1. Ba₃SrGe₂O₈ in #38: HSE06 volume per atom 14.4 Å³/atom
2. Eu₄Sn₃S₂Te₅ in #8: PBEsol volume per atom 29.9 Å³/atom
3. Mg₂RhCuO₆ in #146, +1% uniaxial strain parallel to [112̄0]: PBEsol volume per atom 10.0 Å³/atom
4. NbW₄Mo₅ in #123: PET-OMat-S (machine-learned potential) volume per atom 16.2 Å³/atom